DFT results

formula & symmetry & method & result \\
\hline
orthorhombic VHfP & Pnma, #62 & DFT-r2SCAN & reflectance at a wavelength of 450 nm 49 %; reflectance at a wavelength of 550 nm 52 %; reflectance at a wavelength of 633 nm 52 %; reflectance at a wavelength of 650 nm 52 % \\
tetragonal Nb$_5$B$_2$Sb & I4/mcm, #140 & DFT-r2SCAN & real part ε$_1$ of the complex permittivity for 633 nm light 3.9; imaginary part of the dielectric constant at a wavelength of 633 nm 22 \\
rhombohedral MnPbNa$_2$Cl$_6$ & R3, #146 & r²SCAN+U+rVV10 & hull distance 39 meV per atom; mass per unit volume 3.42 g cm⁻³; ΔH$_f$ (incl. SOC) -1.675 eV atom⁻¹ \\
triclinic C$_{15}$H$_{15}$ClN$_2$O$_3$ & P$\bar{1}$, #2 & DFT-HSE06 & computed band gap 3.8 eV \\
triclinic Hf$_2$CuCs$_3$Te$_{10}$ & P$\bar{1}$, #2 & r²SCAN+rVV10 shifted to the HSE06 gap & 589 nm refractive index for polarization 15° off the c-axis 3.05; principal refractive index at 589 nm (37° from b) 3.39; refractive index at 589 nm in a direction 50° from the a axis 4.52 \\
cubic Cr$_2$PdS$_4$ & Fd$\bar{3}$m, #227 & DFT-r2SCAN & cell volume per atom 18 Å3/atom \\
orthorhombic ZrNa$_2$GeS$_5$ & Cmc2$_1$, #36 & DFT-r2SCAN & unsigned quadrupole coupling constant (QCC) of Ge 49.9 MHz; highest ν$_{NQR}$(Ge) 8.27 MHz \\
orthorhombic RhLa$_2$ & Pnma, #62 & DFT-r2SCAN & real part ε$_1$ of the complex permittivity for 633 nm light 3.1; imaginary part of the dielectric constant at a wavelength of 633 nm 21 \\